Simulation summary

MS-PBEl run on Mg2ZrTaN4 (space group P2/m, monoclinic) finished: electronic density of states near the Fermi level (within about 0.2 eV) = 0.197 states/eV per atom
DFT (LDA) run on HfTaNb (space group Imma, orthorhombic) finished: electronic density of states near the Fermi level (within about 0.2 eV) = 1.709 states/eV per atom
DFT-r2SCAN run on NbInGa (space group Cmcm, orthorhombic) finished: electronic density of states near the Fermi level (within about 0.2 eV) = 0.327 states/eV per atom
DFT-r2SCAN run on TiAg2 (space group Cmcm), on the lattice of TiCu2 finished: electronic density of states near the Fermi level (within about 0.2 eV) = 0.446 states/eV per atom
DFT-HSE06 run on AuCuSb2 (space group Amm2, orthorhombic) finished: electronic density of states near the Fermi level (within about 0.2 eV) = 0.283 states/eV per atom, average Fermi velocity = 8.593 10⁵ m/s
DFT (LDA) run on LaPt3P (space group P4mm, tetragonal) finished: electronic density of states near the Fermi level (within about 0.2 eV) = 0.539 states/eV per atom
GAM run on HfZr2 (space group P-62m) finished: electronic density of states near the Fermi level (within about 0.2 eV) = 0.908 states/eV per atom
DFT-HSE06 run on Ta2NbW5 (space group Pmm2, orthorhombic) finished: electronic density of states near the Fermi level (within about 0.2 eV) = 0.611 states/eV per atom
DFT (LDA) run on Mo3SSe2Te3 (space group P3m1, trigonal) finished: electronic density of states near the Fermi level (within about 0.2 eV) = 0.429 states/eV per atom
DFT-HSE06 run on RuNi2Zn3 (space group P4/mmm, tetragonal) finished: electronic density of states near the Fermi level (within about 0.2 eV) = 0.518 states/eV per atom
rSCAN run on ScTiSnN (space group P-6m2) finished: electronic density of states near the Fermi level (within about 0.2 eV) = 0.480 states/eV per atom
vdW-DF run on CaLiIn5 (space group P4/mmm, tetragonal) finished: electronic density of states near the Fermi level (within about 0.2 eV) = 0.487 states/eV per atom
r2SCAN+SOC run on Sc3Sn (space group P63/mmc, hexagonal) finished: electronic density of states near the Fermi level (within about 0.2 eV) = 1.651 states/eV per atom
SG4 run on Ba2Al4Si3Sn (space group P-4m2, tetragonal) finished: electronic density of states near the Fermi level (within about 0.2 eV) = 0.373 states/eV per atom
DFT (LDA) run on TaCu2In (space group Fm-3m, cubic), cell parameters taken from TaOs2In finished: electronic density of states near the Fermi level (within about 0.2 eV) = 0.532 states/eV per atom, average Fermi velocity = 3.390 10⁵ m/s
LDA+SOC run on BaHfAu2Ga2 (space group P-6m2, hexagonal) finished: electronic density of states near the Fermi level (within about 0.2 eV) = 0.512 states/eV per atom
SCAN run on CuTaSn (space group P63/mmc) finished: electronic density of states near the Fermi level (within about 0.2 eV) = 0.778 states/eV per atom
TPSS run on ScNi5 (space group F-43m) finished: electronic density of states near the Fermi level (within about 0.2 eV) = 1.391 states/eV per atom
DFT-PBEsol run on Ge4AsP3 (space group I4mm), at 9 GPa finished: electronic density of states near the Fermi level (within about 0.2 eV) = 0.202 states/eV per atom
MS-PBEl run on ordered IrIn0.5Al0.5 (space group P4/mmm, tetragonal) finished: electronic density of states near the Fermi level (within about 0.2 eV) = 0.326 states/eV per atom, average Fermi velocity = 7.278 10⁵ m/s
DFT-PBEsol run on TiWVC3 (space group P3m1), +1% biaxial strain in the (10-10) plane finished: electronic density of states near the Fermi level (within about 0.2 eV) = 0.475 states/eV per atom, strain energy = 3.955 meV per atom, half-trace of the in-plane stress tensor (compression negative) = 6.447 GPa
DFT-r2SCAN run on Au4CuIn (space group P3m1, trigonal) finished: electronic density of states near the Fermi level (within about 0.2 eV) = 0.264 states/eV per atom, Drude ħω_p (rms average over x, y and z) = 6.731 eV, intraband plasma frequency ω_p (E ∥ ab) = 6.659 eV, c-axis unscreened plasma energy = 6.872 eV, orientation-averaged ρλ product = 12.07 10⁻¹⁶ Ω m², in-plane ρ_0 × λ (⊥ c) = 11.50 10⁻¹⁶ Ω m²
DFT-HSE06 run on HfTaTi2N4 (space group I4/mmm), on the lattice of HfZrTi2N4 finished: electronic density of states near the Fermi level (within about 0.2 eV) = 0.364 states/eV per atom
rVV10 run on ZrWS2Te2 (space group P3m1) finished: electronic density of states near the Fermi level (within about 0.2 eV) = 0.443 states/eV per atom, G_VRH = 9.60 GPa, E_Hill = 26.63 GPa, C11 = 71.67 GPa, C12 = 55.93 GPa, C13 = 19.84 GPa
HSEsol run on SrLaAgCu (space group F-43m, cubic) finished: electronic density of states near the Fermi level (within about 0.2 eV) = 0.721 states/eV per atom, average Fermi velocity = 4.401 10⁵ m/s
DFT-HSE06 run on Ba2Pt2RhAuB4 (space group C222) finished: electronic density of states near the Fermi level (within about 0.2 eV) = 0.245 states/eV per atom, G_VRH = 47.97 GPa, E_Hill = 121.6 GPa, polycrystalline Poisson's ratio ν (Hill average) = 0.268, polycrystalline longitudinal elastic wave velocity v_l = 4.014 km s⁻¹, v_t (polycrystal) = 2.261 km s⁻¹
DFT-r2SCAN run on Ti2PtAgAl2 (space group P-6m2, hexagonal) finished: electronic density of states near the Fermi level (within about 0.2 eV) = 0.797 states/eV per atom, Drude ħω_p (rms average over x, y and z) = 4.292 eV, intraband plasma frequency ω_p (E ∥ ab) = 2.842 eV, c-axis unscreened plasma energy = 6.254 eV, orientation-averaged ρλ product = 10.27 10⁻¹⁶ Ω m², in-plane ρ_0 × λ (⊥ c) = 21.98 10⁻¹⁶ Ω m²
SCAN+rVV10 run on Ba2TiTaO6 (space group P4/mmm) finished: electronic density of states near the Fermi level (within about 0.2 eV) = 0.226 states/eV per atom
MS1 run on CuSn2 (space group I4/mcm, tetragonal), cell parameters taken from AgSn2 finished: electronic density of states near the Fermi level (within about 0.2 eV) = 0.429 states/eV per atom
SG4 run on TiPdAl5 (space group P4/mmm, tetragonal) finished: electronic density of states near the Fermi level (within about 0.2 eV) = 0.495 states/eV per atom
HISS run on La2Y2Sn2O (space group I4/mmm, tetragonal) finished: electronic density of states near the Fermi level (within about 0.2 eV) = 0.839 states/eV per atom
DFT-HSE06 run on IrAgZn4Si2 (space group P-6m2, hexagonal) finished: electronic density of states near the Fermi level (within about 0.2 eV) = 0.193 states/eV per atom